MoO8TaV (space group Cm), +1% uniaxial deformation along [001] by PBEsol → reciprocal of the direction-averaged inverse hole effective mass 2.337 m0, E(ε) − E(0) 0.511 meV/atom, uniaxial stress σ (positive in tension) 1.218 GPa
AlGaInSb3 (space group P3m1) by PBE → V/N 32.2 A^3/atom